Computed values

[r2SCAN] Hf₃N₄ (R3̄m): hole mass (in the ab plane) = 0.51 m_e, hole mass (along c) = 0.35 m_e
[r2SCAN+rVV10] Na4Sr3As4 (Immm): hole mass (along b) = 0.25 m_e, hole mass (along a) = 0.73 m_e, hole mass (along c) = 1.9 m_e
[r2SCAN+U+rVV10] Cs₃SrCr₂Cl₉ (C2): hole mass (at 4° from a) = 1.8 m_e, hole mass (along b) = 2.4 m_e, hole mass (at 4° from the normal to the ab plane) = 6.5 m_e
[r2SCAN+U] TaMoO₅ (C2/c): hole mass (along b) = 0.79 m_e, hole mass (along c) = 1.3 m_e, hole mass (normal to the bc plane) = 22 m_e
[r2SCAN+U] NiMnV2O7 (C2): hole mass (along b) = 7.2 m_e, hole mass (at 6° from the normal to the bc plane) = 10 m_e, hole mass (at 6° from c) = 50 m_e
[r2SCAN+rVV10] SrLaAgTeSe2 (Cmcm): hole mass (along a) = 0.27 m_e, hole mass (along c) = 1.3 m_e, hole mass (along b) = 50 m_e
[r2SCAN] CaB₂S₃O₁₃ (P2₁/m): hole mass (along b) = 4.3 m_e, hole mass (at 27° from the normal to the bc plane) = 16 m_e
[r2SCAN+rVV10] Rb₃PrAc₂S₆ (C2/m): hole mass (along b) = 2.0 m_e, hole mass (at 26° from the normal to the ab plane) = 2.2 m_e, hole mass (at 5° from [10−1]) = 4.0 m_e
[r2SCAN] Li₂ThS₃ (C2/m): hole mass (at 3° from [10−1]) = 0.97 m_e, hole mass (at 6° from [101]) = 1.3 m_e, hole mass (along b) = 2.3 m_e
[r2SCAN] KZn₄As₂P (P4/mmm): hole mass (in the ab plane) = 0.38 m_e, hole mass (along c) = 20 m_e
[r2SCAN+rVV10] AsOF (Cc): hole mass (at 2° from c) = 1.1 m_e, hole mass (at 2° from the normal to the bc plane) = 2.0 m_e, hole mass (along b) = 21 m_e
[r2SCAN] Al₄As₂O₉ (Pbam): hole mass (along b) = 2.2 m_e, hole mass (along a) = 6.7 m_e, hole mass (along c) = 9.2 m_e
[r2SCAN+rVV10] Rb₃Tb₃ZrS₈ (R3̄m): hole mass (in the ab plane) = 0.60 m_e, hole mass (along c) = 10 m_e
[r2SCAN+rVV10] RbErP₂Se₇ (C2): hole mass (at 4° from [101]) = 0.60 m_e, hole mass (along b) = 2.1 m_e, hole mass (at 13° from [10−1]) = 11 m_e
[r2SCAN] NaBaP₃O₆N₃H₃ (C2/m): hole mass (along b) = 2.0 m_e, hole mass (at 2° from a) = 2.4 m_e
[r2SCAN+U] SrCa₃V₄O₁₂ (Pm): hole mass (along [101]) = 3.4 m_e, hole mass (along b) = 6.5 m_e, hole mass (along [10−1]) = 7.2 m_e